Computed values

[r²SCAN] amorphous In-Ga-Zn-O (In:Ga:Zn = 1:2:1), O atom (bonded to 3 In and 1 Zn at 1.98 to 2.27 Å), defect-free, quenched sample 1 (remark: such values missed their lab check; a learned potential made the glass): C_Q (e²qQ/h) of ¹⁷O = -1.48 MHz, EFG asymmetry parameter η = 0.74
[r²SCAN] amorphous In-Ga-Zn-O (In:Ga:Zn = 1:3:6), O atom (bonded to 1 Ga and 3 Zn at 1.89 to 2.17 Å), defect-free, quenched sample 3 (remark: such values missed their lab check; a learned potential made the glass; the sign means little, as η is near 1): C_Q (e²qQ/h) of ¹⁷O = -3.00 MHz, EFG asymmetry parameter η = 1
[HSE06 on r2SCAN geometries] amorphous In-Ga-Zn oxide (In:Ga:Zn = 4:1:1), O atom (bonded to 3 In and 1 Zn; 2.69 Å from the defect) at an O vacancy holding two H (charge 0; as two H on metals; the missing O was bonded to 3 In and 1 Zn; nearest metals In at 2.1 Å, In at 2.1 Å, In at 2.1 Å, In at 3.3 Å and In at 3.8 Å) (remark: such values missed their lab check; a learned potential made the glass; includes a lasting rearrangement of the glass): C_Q (e²qQ/h) of ¹⁷O = 2.40 MHz
[r²SCAN] amorphous gallium-zinc oxide (5:1 Ga:Zn), O atom (bonded to 1 Ga and 3 Zn; 3.81 Å from the defect) at interstitial H (charge -1; as H on metal; nearest metals Ga at 1.6 Å, Ga at 2.4 Å, Ga at 2.9 Å, Ga at 3.0 Å and Zn at 3.1 Å) (remark: such values missed their lab check; a learned potential made the glass; usually not the lowest form at this charge): C_Q (e²qQ/h) of ¹⁷O = 2.90 MHz, EFG asymmetry parameter η = 0.61
[HSE06 on r2SCAN geometries] amorphous indium-gallium oxide (1:5 In:Ga), O atom (bonded to 1 In and 2 Ga; 3.76 Å from the defect) at interstitial H (charge -1; as H on metal; nearest metals Ga at 1.7 Å, Ga at 1.8 Å, Ga at 2.3 Å, Ga at 2.8 Å and In at 3.3 Å) (remark: such values missed their lab check; a learned potential made the glass; usually not the lowest form at this charge): C_Q (e²qQ/h) of ¹⁷O = 3.97 MHz
[LAK on r2SCAN geometries] amorphous indium-gallium oxide (1:2 In:Ga), O atom (bonded to 1 In and 2 Ga; 3.59 Å from the defect) at interstitial H (charge +1; as a hydroxyl; nearest metals Ga at 2.4 Å, Ga at 2.4 Å, Ga at 2.7 Å, Ga at 2.8 Å and Ga at 3.0 Å) (remark: such values missed their lab check; a learned potential made the glass; includes a lasting rearrangement of the glass): C_Q (e²qQ/h) of ¹⁷O = 4.34 MHz
[r²SCAN] amorphous indium-zinc oxide (1:1 In:Zn), O atom (bonded to 3 In and 1 Zn at 1.95 to 2.31 Å), defect-free, quenched sample 3 (remark: such values missed their lab check; a learned potential made the glass): C_Q (e²qQ/h) of ¹⁷O = 1.95 MHz, EFG asymmetry parameter η = 0.57
[r²SCAN] amorphous InGaZnO4 of low density (5.24 g/cm³), O atom (bonded to 1 In, 1 Ga and 1 Zn at 1.85 to 2.11 Å), defect-free, quenched sample 5 (remark: such values missed their lab check; a learned potential made the glass): C_Q (e²qQ/h) of ¹⁷O = 5.60 MHz, EFG asymmetry parameter η = 0.50